Ag5Cu2 (R-3m), Pd substituting for Ag (site 1 of 3), 1 in 20; GAM; density of states within about 0.4 eV of the Fermi level 0.284 states/eV per atom
CuGaSn2O6 (R3); DFT (LDA); density of states within about 0.4 eV of the Fermi level 0.617 states/eV per atom
Tl2SeI4 (I4/mmm); TASK; hole mass (harmonic mean over directions) 1.315 m_e
WRuCu2Al6 (Amm2); PET-OMAD-S (machine-learned potential); energy of formation -0.21 eV/atom
YTi2Co3 (P4/mmm), (110) surface, t_film = 4.2 Å; DFT (r2SCAN); work function 3.52 eV
YNiGe2 (Cmcm), (100) surface, t_film = 10.1 Å; DFT (r2SCAN); surface energy 1.34 J/m2
Zr4Ru (I4/m), neutral Zr vacancy, 25-atom cell; hybrid DFT (HSE06); density of states within about 0.4 eV of the Fermi level 0.772 states/eV per atom
MgSnCoF6 (P312); WC; net moment 0.33 μB/atom
WMo2O6 (P42/mnm); GAM; density of states within about 0.4 eV of the Fermi level 0.380 states/eV per atom
ordered CdSe0.5Te0.5 (P3m1), I_Te, site fraction 1/9; DFT (r2SCAN) (remark: doubtful); substitution energy 0.60 eV
W5Mo3 (R32), (10-10) surface, 8.2 Å film; DFT (r2SCAN); surface energy 3.61 J/m2
Rb2TcF6 (P-3m1), neutral Li interstitial, 27-atom cell, from the pure elements; DFT (PBEsol); defect formation energy -2.06 eV
PuS (Fm-3m); PBEsol+SOC; density of states within about 0.4 eV of the Fermi level 2.324 states/eV per atom; largest spin moment on one atom 4.662 μB; largest orbital moment on one atom, in size 2.010 μB
Hf2Ni3Cu4 (C2/m), (001) surface, t_film = 18.1 Å; SG4; work function 4.65 eV
CaZrSi2O7 (C2); DFT (r2SCAN); shear modulus (Hill average) 65.67 GPa; Young's modulus (Hill average) 171.6 GPa; Poisson's ratio (Hill average) 0.306; longitudinal speed of sound in a polycrystal 8.054 km/s; transverse speed of sound in a polycrystal 4.255 km/s; elastic Debye temperature 610.8 K
CuH3NCl (I213), N_Cl[0], 48-atom supercell, referenced to the pure elements; DFT (LDA) (remark: doubtful: it includes the strain energy of another functional's geometry); defect formation energy 5.51 eV